With HSE06 hybrid DFT, we obtain for Al4AsBi3 [No. 215] a ΔE_f of -0.14 eV per atom.
With r2SCAN meta-GGA, we obtain for Ga2TaAsO8 [No. 65] a ΔE_f of -2.10 eV per atom.
With PET-OMat-S (machine-learned potential), we obtain for Y2Pt3Si [R-3m] a ΔE_f of -1.12 eV per atom.
With DFT (PBEsol), we obtain for Y2Au2Al [Cmmm] a ΔE_f of -0.76 eV per atom.
With DFT-LDA, we obtain for Sc2PbS4 [No. 166] (remark: doubtful: it includes the strain energy of another functional's geometry) a ΔE_f of -0.78 eV per atom.
With r2SCAN+rVV10, we obtain for SrCaSn2TeS3 [No. 6] a ΔE_f of -1.33 eV per atom.
Calculations on Sc6Sn2C [No. 164] with DFT (PBEsol) yield a ΔE_f of -0.66 eV per atom.
Calculations on ZrTi2InB [P4/mmm] with r2SCAN+SOC yield a ΔE_f of -0.47 eV per atom.
Calculations on Zn2Ga3ScO8 [No. 166] with SevenNet-0 (machine-learned potential) yield a ΔE_f of -2.07 eV per atom.
With mBEEF, we obtain for Ba2CaSeO6 [No. 225] a ΔE_f of -2.42 eV per atom.
With SCAN, we obtain for Li2BeSi [No. 216] a ΔE_f of -0.18 eV per atom.
With PBEsol+D3, we obtain for Li2CdSnTe4 [No. 82] a ΔE_f of -0.49 eV per atom.
With HSE06 hybrid DFT, we obtain for Cd2HgSTe2 [No. 44] a ΔE_f of -0.47 eV per atom.
Calculations on LuSbO4 [No. 65] with r2SCAN meta-GGA yield a ΔE_f of -2.60 eV per atom.
With rVV10, we obtain for KSeS7 [Cm] a ΔE_f of -0.28 eV per atom.
With HSE06 hybrid DFT, we obtain for TaAgCo2 [P4/mmm] (remark: doubtful: it includes the strain energy of another functional's geometry) a ΔE_f of 0.38 eV per atom.